Calculated properties

Calculations on neutral interstitial boron (B<sub>i</sub>) in Bi<sub>9</sub>La<sub>2</sub>Ca (P4/mmm) (24-atom cell) with HSE06 hybrid DFT yield a density of states within about 0.4 eV of the Fermi energy of 0.415 states/eV per atom. With MS-B86bl, we obtain for a neutral Pt-on-Bi antisite (site 2 of 2) in PtPd12Bi3 (P4/mmm) (32-atom cell) a density of states within about 0.4 eV of the Fermi energy of 0.961 states/eV per atom. Calculations on a cadmium-for-indium substitution (Cd<sub>In</sub>) in SnIn (P-6m2) (1 in 18) with r2SCAN+SOC (remark: doubtful) yield a density of states within about 0.4 eV of the Fermi energy of 0.463 states/eV per atom. With r2SCAN meta-GGA, we obtain for a copper-for-molybdenum substitution (Cu<sub>Mo</sub>) in A15 Mo<sub>3</sub>Si (Pm-3n) (1 in 24) a density of states within about 0.4 eV of the Fermi energy of 0.486 states/eV per atom. With optB88-vdW, we obtain for a tantalum-for-zirconium substitution (Ta<sub>Zr</sub>) (12-fold site) in Zr<sub>5</sub>Te<sub>4</sub> (I4/m) (4% Ta) a density of states within about 0.4 eV of the Fermi energy of 0.645 states/eV per atom. With r2SCAN meta-GGA, we obtain for Zn<sub>5</sub>CuNi<sub>2</sub> (I4/mmm) a density of states within about 0.4 eV of the Fermi energy of 0.381 states/eV per atom. With HSE06 hybrid DFT, we obtain for a molybdenum-for-tantalum substitution (Mo<sub>Ta</sub>) (site 2 of 3) in Ga<sub>2</sub>MnTa<sub>3</sub>C<sub>2</sub> (P3m1) (1 in 12) a density of states within about 0.4 eV of the Fermi energy of 0.258 states/eV per atom, a DOS spin polarization near E<sub>F</sub> of 4.99 % and a largest on-site spin moment of 3.676 μB. Calculations on HfTa2Nb2C5 (R-3m) with HSE06 hybrid DFT yield a density of states within about 0.4 eV of the Fermi energy of 0.241 states/eV per atom. With vdW-DF, we obtain for a lutetium-for-barium substitution (Lu<sub>Ba</sub>) in Ni<sub>2</sub>CaBaSi<sub>2</sub> (P4mm) (1 in 4) (remark: doubtful: it relaxed to a cell whose proportions differ from the given one's by over 8%) a density of states within about 0.4 eV of the Fermi energy of 0.776 states/eV per atom. With HSE06 hybrid DFT, we obtain for PdRu<sub>3</sub>Sc<sub>4</sub> (P4/mmm) a density of states within about 0.4 eV of the Fermi energy of 0.400 states/eV per atom. With DFT (PBEsol), we obtain for a neutral vacant aluminum site (Va<sub>Al</sub>) (4-fold site) in Al<sub>2</sub>GaCa<sub>2</sub> (C2/m) (30-atom cell) a density of states within about 0.4 eV of the Fermi energy of 0.528 states/eV per atom. Calculations on a neutral Mo vacancy (next to 8 Mo) in NbW2Mo5 (I4/mmm) (32-atom cell) with HSE06 hybrid DFT yield a density of states within about 0.4 eV of the Fermi energy of 0.481 states/eV per atom. With DFT (PBEsol), we obtain for a magnesium-for-calcium substitution (Mg<sub>Ca</sub>) (site 1 of 2) in Al<sub>3</sub>Ca<sub>2</sub>Si<sub>4</sub> (P2<sub>1</sub>) (1 in 8) a density of states within about 0.4 eV of the Fermi energy of 0.363 states/eV per atom. Calculations on a sulfur-for-selenium substitution (S<sub>Se</sub>) (site 2 of 2) in La<sub>8</sub>GeSe<sub>7</sub> (I4/mmm) (1 in 14) with HSE06 hybrid DFT yield a density of states within about 0.4 eV of the Fermi energy of 0.421 states/eV per atom. Calculations on Al substituting for Ga in CrIrGa2 (Fm-3m) (1 in 16) with DFT (PBEsol) yield a density of states within about 0.4 eV of the Fermi energy of 0.654 states/eV per atom, a DOS spin polarization near E<sub>F</sub> of -32.50 %, a cell spin magnetic moment of 22.97 μB and a largest on-site spin moment of 2.771 μB. Calculations on neutral phosphorus on the sulfur site (P<sub>S</sub>) in La<sub>3</sub>P<sub>2</sub>S (P-3m1) (54-atom cell) with r2SCAN+D4+SOC yield a density of states within about 0.4 eV of the Fermi energy of 0.282 states/eV per atom.